3-atom Co nanocluster on the (100) face of Si0.5Ge0.5 (2×1 reconstruction, each dimer atom bearing one hydrogen atom), most stable structure found, including reactions with the surface
functional: rev-vdW-DF2
remark: the same calculation in r2SCAN+rVV10 missed its lab check; an atom lies within the surface; includes the cost of raising sunken adatoms to the surface; it reacts with the surface, and a lower structure may well be missing; its magnetic state differs between methods
island binding energy per atom with respect to well-separated adatoms (> 0 if bound): 0.51 eV

amorphous InGaZnO4 of low density (5.53 g/cm³), O atom (bonded to 1 In, 1 Ga and 1 Zn; 2.56 Å from the defect) at an O vacancy holding two H (charge 0; as two H on metals; the missing O was bonded to 2 In, 1 Ga and 1 Zn; nearest metals Ga at 1.7 Å, Zn at 2.1 Å, In at 2.5 Å, In at 2.8 Å and Ga at 2.9 Å)
functional: HSE06 on r2SCAN geometries
remark: such values missed their lab check; a learned potential made the glass
electric quadrupole coupling constant C_Q of the O-17 nucleus: 6.15 MHz

rs-MgO (16-f.u. supercell, 4 Mg replaced with Be), (111)-oriented film epitaxially constrained to the TiN lattice, one special quasirandom structure, space group P1
functional: r2SCAN+rVV10
remark: not checked against measurements; for one orientation of the dopants
effective coordination number of Mg: 5.7
max. Mg displacement from ideal site: 0.27 Å
max. O displacement from ideal site: 0.30 Å

the reaction Ni(tmeda)Cl2* → Ni(CH3N(CH3)CH2CHN(CH3)CH3)Cl2* + H* on Ni-terminated δ-Ni2Si(100) (axes b < a < c), tmeda: tetramethylethylenediamine
functional: r2SCAN+rVV10//rev-vdW-DF2
remark: this method puts whole depositions too far uphill; may be bound too weakly, as this method favours another spin
ΔE_rxn (species adsorbed separately): -0.89 eV

amorphous In-Ga-Zn-O (In:Ga:Zn = 1:3:2), O atom (bonded to 1 In, 2 Ga and 1 Zn; 3.54 Å from the defect) at interstitial H (charge -1; as a hydroxyl; nearest metals Ga at 2.4 Å, Ga at 2.4 Å, In at 2.6 Å, In at 2.6 Å and Ga at 3.0 Å)
functional: DFT-r2SCAN
remark: such values missed their lab check; a learned potential made the glass; it may ionize in a larger cell; metals trap two of the electrons, and in HSE06 such forms are almost never as stable as charge +1; the sign means little, as η is near 1
electric quadrupole coupling constant C_Q of the O-17 nucleus: 3.17 MHz
quadrupole asymmetry parameter η: 0.91

pristine Co(0001), ordered monolayer of the phosphonic acid C6H7O3P (R-PO(OH)2 → RPO3* + H2, R = phenyl), packing density 4.76 molecules/nm², 2 per supercell
functional: optB88-vdW on rev-vdW-DF2 geometries
remark: not checked against measurements
ΔE_rxn per molecule (vs uncoated surface + gas, negative if favourable): -2.15 eV

As substituting for Si at the coincidence interface of C54 TiSi2(001) with Ti-terminated TiN(111), area per solute 1.38 nm², commensurate at 7:19 surface cells, twist angle of 4.2°, in-plane strains of -3.1% and -3.6% in TiN, lattice axes labelled a < b < c
functional: RPBE
remark: the same calculation in r2SCAN missed its lab check; an idealized interface, with no sites tried inside the TiN; the host has moments that may be an artifact; the interface was relaxed in a higher electronic state; the conductor would break within itself first
Δ(2γ_int) per solute atom in the Rice-Wang model, solute on the TiN fracture surface (negative = embrittling): -1.26 eV

amorphous Al2Sc, melt-quenched
functional: DFT-PBEsol
remark: a learned potential made the glass
typical Sc–Sc NN distance: 3.22 Å
typical nearest-neighbour distance from Sc to Al: 2.82 Å
typical Al–Al NN distance: 2.63 Å

ordinary Al–O bond in the vicinity of the interface of amorphous Al2O3 on amorphous InGaZn4O7, 1.3 Å into the amorphous Al2O3 from interface 2, total charge 0, reaction: among the atoms of Al-O + HF, a step that breaks Ga-O, In-O, Zn-F, Zn-O, O-Al, O-H, Al-O and Al-O and forms In-O, Zn-O, O-Al, O-H, O-Al, Al-O, Al-F and Al-F
functional: HISS
remark: one path at one site in one model; a more direct path may be much lower; more than one step, with one saddle converged; not checked against measurements
energy barrier from the initial state to the transition state: 1.72 eV
activation energy of the reverse reaction: 1.15 eV

zirconium boride in P6/mmm, No. 191, AlB2-type, (10-11)[-12-10] shear, other stress components relaxed
functional: DFT-r2SCAN
Zr-B bond length (most elongated bond of this type) under a shear strain of 17.5%: 2.790 Å
Zr-B bond length (most elongated bond of this type) under a shear strain of 21%: 2.848 Å
Zr-B bond length (most elongated bond of this type) under a shear strain of 24.5%: 2.908 Å
Zr-B bond length (most elongated bond of this type) under a shear strain of 26.9%: 2.951 Å
Zr-B bond length (most elongated bond of this type) under a shear strain of 28%: 3.000 Å
Zr-B bond length (most elongated bond of this type) under a shear strain of 28.9%: 3.056 Å

CH3NN on Pt(111)
functional: rev-vdW-DF2
total net Bader charge summed over the adsorbate atoms: -0.09 e
adsorbate-induced work function change, one adsorbate per 1.29 nm²: -0.75 eV
highest adsorbate normal-mode frequency (harmonic approximation): 3066 cm-1

free pair of neutral cesium and bismuth atoms, spin-polarized (unrestricted), lowest state found
functional: scalar-relativistic MP2
remark: unlike r2SCAN's
number of unpaired electrons (n_α − n_β) at r = 0.8 Å: 4

zinc blende GaN with La on 8.33% of the cation sites, stress-free, one quasi-random Ga44La4N48 cell
functional: r2SCAN+rVV10
remark: not checked against measurements; sensitive to the k-mesh or electronic state
E − E_wz: 17.3 meV per formula unit

Ni(CH2CHCH2)(CH2CHCH) on the Al/Ni-terminated (110) surface of NiAl
functional: rev-vdW-DF2
total net Bader charge summed over the adsorbate atoms: -0.76 e
adsorbate-induced work function change, one adsorbate per 0.94 nm²: -0.92 eV
highest adsorbate normal-mode frequency (harmonic approximation): 3114 cm-1

fluorine-passivated β-Ga2O3(010) with 11.6 fluorine atoms per nm², reaction Ga* + 3 F* + 3 HCl(g) → Ga vacancy + GaCl3(g) + 3 HF(g) at a top Ga atom (originally bonded to 3 F and 2 O), cell area 1.37 nm²
functional: ωB97M-V//r2SCAN+rVV10
remark: r2SCAN+rVV10 missed its lab check on which materials etch; the surface is metastable, as it has a lower form
overall ΔE per removed atom: 3.72 eV

decomposition of surface-bound NCCN to surface-bound CCN and nitrogen adatom on Ru(10-15)
functional: RPBE//rev-vdW-DF2
remark: not checked against measurements
ΔE_rxn (species adsorbed separately): -1.38 eV

amorphous Al2O3 with 7.2 OH/nm², chlorotrimethylsilane adsorbed, 1.11 nm² supercell, gas pressure 10 Pa
functional: transition-state theory on HSE06-D3(BJ)//r2SCAN+rVV10
remark: not checked against measurements; one patch of a glass that a learned potential made; the slab has a lower form
log10 of the fractional coverage of physisorbed or chemisorbed intact molecules in equilibrium with the gas at 250 °C, not counting reactions: -5.0

diamond cubic elemental silicon in Fd-3m, No. 227, C in an interstitial position, defect charge +1, spin moment 1 μ_B, phonon-electron scattering not included
functional: HSE06 (partly with r2SCAN force constants) + T-matrix and Boltzmann transport
remark: the same calculation in r2SCAN missed its lab check on dopants that give free carriers; leaves out scattering by the defect's spin or reorientation; rough, as it's largely extrapolated to long waves; from a small supercell, whose images affect the defect strongly
phonon thermal conductivity at 300 K and a defect density of 1 × 10²¹ cm⁻³: 29.8 W/(m·K)

atomic Br adsorbate on the Si-terminated HfSi(210) slab (bulk lattice parameters b < c < a)
functional: optB88-vdW//rev-vdW-DF2
remark: the same calculation in rev-vdW-DF2 missed its lab check
adsorption energy E_ads (negative = bound): -3.55 eV
formation energy w.r.t. HBr(g) + H2(g): -1.93 eV

free pair of neutral indium and lutetium atoms, spin-polarized (unrestricted), lowest state found
functional: scalar-relativistic MP2
remark: unlike r2SCAN's
number of unpaired electrons (n_α − n_β) at r = 1.4 Å: 2

one Ta atom on free-standing monolayer 1H-NbS2 with two S vacancies, one in each face and as close as they can be
functional: r2SCAN+rVV10 on rev-vdW-DF2 geometries
remark: this method missed its lab check; includes a lasting relaxation of the sheet; noisy, as this method makes the sheet falsely magnetic
adsorption energy at the most stable site, relative to the isolated atom (positive = bound): 7.84 eV
transition-state energy relative to the isolated atom, for passage through the sheet: -6.01 eV
relative energy of the deepest site (zero: adatom on pristine sheet): -0.41 eV
saddle-point energy for permeation through the sheet, relative to an adatom on the pristine sheet: 1.42 eV

an isolated pair of neutral O and Sr atoms, lowest electronic state found, spin-unrestricted
functional: scalar-relativistic r2SCAN
⟨S^2⟩ at 1.6 Å separation: 0.00

AlN(10-10) with 1 ML of OH on Al and 1 ML of H on N (1 ML = one per top-layer atom of that element), surface O atom (bonded to H and Al, and to Hf of the adsorbate; donating an H bond to O; level with the adsorbate-free surface's top heavy atom) beside the adsorbed product of the step O-H* + HfCl4 → O-HfCl3* + HCl, surface coverage 1.08 nm⁻²
functional: r2SCAN ΔSCF on r2SCAN+rVV10 geometries
remark: its lab check passed, but had no case like this; the surface is metastable, as it has a lower form; the product may have lower forms
E_B(O 1s) (adsorbate-free surface E_vac = 0, calibrated to one experimental line): 537.13 eV

the gas-phase dissociative ionization e⁻ + ZrCl4(NMe3) → ZrCl3(NMe3) + Cl⁺ + 2 e⁻
functional: B2GP-PLYP-D3(BJ)//ωB97X-D3(BJ)
remark: not checked against measurements
0 K thermochemical limit for the reaction: 17.65 eV

polar orthorhombic HfO2 whose cation sites are 12.5% Y and 6.25% Ce, with 3.12% of the O sites vacant to compensate, zero stress, one Hf26Y4Ce2O62 special quasirandom structure (SQS)
functional: DFT-PBEsol
remark: not checked against measurements; the polar phase is strongly distorted
direction-averaged optical permittivity: 5.19

gas-phase reaction Bi(OiPr)3 → Bi(OiPr)2 + OiPr
functional: a collision-limit estimate on ωB97M(2)//PBE0-D3(BJ)
remark: not checked against measurements
common logarithm of an upper bound on the high-pressure-limit rate constant in s⁻¹ at 200 °C: -11.1
common logarithm of an upper bound on the high-pressure-limit rate constant in s⁻¹ at 300 °C: -5.6
common logarithm of an upper bound on the high-pressure-limit rate constant in s⁻¹ at 400 °C: -1.6

scission of chemisorbed CH3C(CH2)CH3 into adsorbed CH3C(CH2)CH2 and adsorbed H on CsCl-type RuSi(110) with Ru/Si termination
functional: RPBE//rev-vdW-DF2
remark: not checked against measurements
ΔE_rxn (species adsorbed separately): 0.30 eV

the intermediate in the aqueous cleavage of the Si-H bond of Si(OH)3-H by HF, 3 further explicit waters, etchant at 1 mol/L, associative path; at this point: adduct
functional: B3LYP-D4/C-PCM
d(Si–H) for the bond to the leaving group: 1.485 Å
Si–F distance to the incoming group: 1.737 Å
∠(new ligand–central atom–leaving group): 89 °

the gas-phase dissociative ionization e⁻ + AlH(NMe2)2 → AlH(NMe2)⁺ + NMe2 + 2 e⁻
functional: CCSD(T)//ωB97X-D3(BJ)
remark: not checked against measurements
0 K thermochemical limit for the reaction: 10.62 eV

free pair of neutral copper and hafnium atoms, Hf → Cu (at rest), vs. E_lab, classical scattering on the repulsive part of V(r), lowest state found
functional: scalar-relativistic r2SCAN
remark: not checked against measurements
nuclear stopping power per unit atomic number density at 381 eV: 603 eV Å²
nuclear stopping power per unit atomic number density at 1143 eV: 1180 eV Å²
nuclear stopping power per unit atomic number density at 3809 eV: 2300 eV Å²
nuclear stopping power per unit atomic number density at 11426 eV: 3900 eV Å²

free pair of neutral palladium and hafnium atoms, lowest electronic state found, interaction energy divided by the bare nuclear Coulomb repulsion
functional: scalar-relativistic r2SCAN
remark: not checked against measurements
screening function Φ(R = 0.35 Å): 0.0804
screening function Φ(R = 0.4 Å): 0.0627
screening function Φ(R = 0.45 Å): 0.0490
screening function Φ(R = 0.5 Å): 0.0382
screening function Φ(R = 0.6 Å): 0.0244
screening function Φ(R = 0.7 Å): 0.0161

free pair of neutral carbon and barium atoms, lowest state found, impact parameter b = 0, vs. E_cm
functional: scalar-relativistic r2SCAN
remark: not checked against measurements
minimum interatomic separation R_min in a collision at 1000 eV: 0.4398 Å
minimum interatomic separation R_min in a collision at 3000 eV: 0.2794 Å